First-principles data

- tetragonal WMoO6 [#103]: MACE-MPA-0 (machine-learned potential) frequency of the lowest Γ-point optical mode (negative values denote imaginary frequencies) -89.33 cm⁻¹
- trigonal Mg2ZnO3 [#164], -3.6% uniaxial strain along [0001]: SevenNet-l3i5+D3(BJ) (machine-learned potential) cell volume per atom 9.3 Å³/atom
- PbZrO3 [P4mm], -2.25% biaxial strain in the (001) plane, other dimensions held: PET-MAD-S 1.6 (machine-learned potential) (remark: without LO-TO splitting) highest Γ-point phonon frequency 608 cm⁻¹
- CuPt-ordered InGaAs2 [R3m]: MACE-MPA-0 (machine-learned potential) cell volume per atom 26.8 Å³/atom
- rock-salt PbTe, -1.5% biaxial strain in the (110) plane, other dimensions held: PBE frequency of the lowest Γ-point optical mode (negative values denote imaginary frequencies) 35.10 cm⁻¹
- trigonal Hf3VC2N2 [#156], on the lattice of Nb3VC2N2: r²SCAN near-Fermi-level density of states (DOS, window half-width ≈ 0.2 eV) 0.639 states/eV per atom
- tetragonal RuPt [#123], -1.6% biaxial strain in the (001) plane: PBEsol (remark: without LO-TO splitting) highest Γ-point phonon frequency 216 cm⁻¹
- trigonal Cd6SSe5 [#156]: PBE heat of formation -0.63 eV atom⁻¹
- trigonal ZrTiS2Se2 [#156], -4.5% biaxial strain in the (0001) plane: optB88-vdW ΔE vs. the undeformed cell 42.15 meV per atom, mean in-plane stress σ_∥ (positive = tensile) -7.087 GPa
- B5N2P3 [Imm2]: GFN1-xTB (tight binding) direction-averaged hole mass m_h (harmonic mean) 0.359 m₀, G_H 181.7 GPa, Hill Young's modulus E_H 427.7 GPa
- monoclinic Sc2GeTiO7 [#8]: PBE (remark: without LO-TO splitting) highest Γ-point phonon frequency 908 cm⁻¹
- monoclinic Ti4CrMoN6 [#12]: HSE06 calculated energy band gap 0.00 eV
- trigonal TiMoS2Se2 [#156]: optB88-vdW (remark: doubtful) near-Fermi-level density of states (DOS, window half-width ≈ 0.2 eV) 0.201 states/eV per atom
- hexagonal WMoN2 [#187], P-6m2 order with 6% unlike pairs: PET-OMAD-S (machine-learned potential) cell volume per atom 9.9 Å³/atom
- orthorhombic NbW3Se8 [#25], +2.4% uniaxial strain along [100]: GFN1-xTB (tight binding) cell volume per atom 18.8 Å³/atom
- tetragonal Pt7Rh [#123]: LDA near-Fermi-level density of states (DOS, window half-width ≈ 0.2 eV) 1.081 states/eV per atom
- hexagonal GeC [#186], on the lattice of SiC: PBEsol static relative permittivity 10.0
- Sr2HfTiO6 [Pmm2]: r²SCAN heat of formation -3.52 eV atom⁻¹
- La4SbP3 [Pm-3m]: PBE frequency of the lowest Γ-point optical mode (negative values denote imaginary frequencies) 41.47 cm⁻¹
- cubic Mg2PtPd [#225], +1% uniaxial strain along [111], other dimensions held: r²SCAN calculated energy band gap 0.00 eV
- FeB2 [Pnma], -2% biaxial strain in the (010) plane: PBEsol frequency of the lowest Γ-point optical mode (negative values denote imaginary frequencies) 258.1 cm⁻¹
- trigonal HfTa3C2P2 [#156]: MACE-MPA-0 (machine-learned potential) heat of formation -0.59 eV atom⁻¹
- Ir3AuAlB7 [Pm]: PBEsol calculated energy band gap 0.00 eV
- trigonal Ga3AlAs3Sb [#156]: GFN1-xTB (tight binding) elastic stiffness constant C44 19.08 GPa, ν_VRH 0.325, theoretical Vickers hardness (H_v, empirical model) 3.527 GPa, isotropic aggregate V_P 4.278 km s⁻¹, v_t (polycrystal) 2.177 km s⁻¹, Debye temperature Θ_D from the average sound velocity 249.9 K